Simulation summary

crystal, space group, case, functional, remark, calculated smallest direct gap [eV], experimental value
AlSb, No. 216, -0.75% (110) biaxial strain, AM05, -, 1.494, "unstrained AlSb (sphalerite, F-43m): smallest direct gap = 2.38 eV"
ordered Ga0.5Al0.5N, No. 166, -, TPSSh, -, 3.899, -
ordered Cd0.25Zn0.75Te, No. 115, +1.6% (001) biaxial strain, HSE, -, 1.898, -
F6RhSb, No. 148, -, HSE, doubtful: it relaxed to a cell whose proportions differ from the given one's by over 8%, 3.526, -